r²SCAN and r²SCAN+rVV10 gives SiSeS [P21/c] a highest infrared-active longitudinal optical mode frequency of 599 cm-1.
HSE06 + spin-orbit coupling predicts that p-type transport in MgPS₂Se [C2/m, no. 12] has a Seebeck coefficient at 900 K and a carrier concentration of 1e+18 cm⁻³ of 748 μV K⁻¹, a Seebeck coefficient at 900 K and a carrier concentration of 1e+19 cm⁻³ of 550 μV K⁻¹, a Seebeck coefficient at 900 K and a carrier concentration of 1e+20 cm⁻³ of 353 μV K⁻¹ and a Seebeck coefficient at 900 K and a carrier concentration of 1e+21 cm⁻³ of 164 μV K⁻¹.